First-principles data

Co5Fe (10-12) (space group P-3m1) | DFT (r2SCAN) | surface energy: 2.50 J/m2